crystal & functional & ΔE vs. initial structure [eV] \\
\hline
Si: silicon with 1 P added and 3 Si removed, in charge state −1, structure 51b64d & PBEsol & -0.61 \\